Computed values

When ScTi2N3 in No. 164 is calculated with r2SCAN, the maximum zone-center phonon frequency without the nonanalytic correction is 583 1/cm.